Simulation summary

PdLa2Si3 (Pmm2, no. 25), +1% biaxial strain in the (001) plane | PBEsol | frequency of the lowest Γ-point optical mode (negative values denote imaginary frequencies) 87.53 cm-1
Pt10RhIr (C2/m, no. 12) | r²SCAN | frequency of the lowest Γ-point optical mode (negative values denote imaginary frequencies) 79.45 cm-1
Al2PbO4 (P6322, no. 182) | LDA | frequency of the lowest Γ-point optical mode (negative values denote imaginary frequencies) -144.0 cm-1
NbFe2In (Fm-3m), +2% biaxial strain in the (110) plane | MACE-MPA-0 (machine-learned potential) | frequency of the lowest Γ-point optical mode (negative values denote imaginary frequencies) 148.9 cm-1
PbCl2 (P21/m, no. 11) | AM05 | frequency of the lowest Γ-point optical mode (negative values denote imaginary frequencies) 38.73 cm-1
TaScSr2O6 (P4/mmm, no. 123) | HSE06 | frequency of the lowest Γ-point optical mode (negative values denote imaginary frequencies) -135.6 cm-1
ordered Mg0.5Zn0.5S0.75Te0.25 (Amm2, no. 38), -3.6% uniaxial strain along [010] | PBEsol | frequency of the lowest Γ-point optical mode (negative values denote imaginary frequencies) 40.70 cm-1
AuTa4 (Fmmm, no. 69) | HSE06 | frequency of the lowest Γ-point optical mode (negative values denote imaginary frequencies) 34.35 cm-1
AgCuIn2S2Te2 (C2) | r²SCAN | frequency of the lowest Γ-point optical mode (negative values denote imaginary frequencies) 36.66 cm-1
CrBaF6 (R-3m, no. 166) | PBEsol | frequency of the lowest Γ-point optical mode (negative values denote imaginary frequencies) 15.22 cm-1
V2TaSiC4 (P3m1, no. 156) | PBEsol | frequency of the lowest Γ-point optical mode (negative values denote imaginary frequencies) 73.90 cm-1
NbFeF6 (Fm-3m, no. 225), +1% biaxial strain in the (001) plane, other dimensions held | r²SCAN (remark: doubtful: the run may have ended in a false, metastable or unconverged electronic or spin state) | frequency of the lowest Γ-point optical mode (negative values denote imaginary frequencies) -973.6 cm-1
SnGe (Pmna), +1% uniaxial strain along [010] | r²SCAN | frequency of the lowest Γ-point optical mode (negative values denote imaginary frequencies) 38.94 cm-1
ScPtPd2 (P4/mmm) | HSE06 | frequency of the lowest Γ-point optical mode (negative values denote imaginary frequencies) 123.3 cm-1
L12 Ni3Ge, -1.5% biaxial strain in the (111) plane | PBEsol | frequency of the lowest Γ-point optical mode (negative values denote imaginary frequencies) 170.3 cm-1
CdNaKSe2 (I-4m2, no. 119), on the lattice of KNaCdTe2 | PBEsol | frequency of the lowest Γ-point optical mode (negative values denote imaginary frequencies) -42.08 cm-1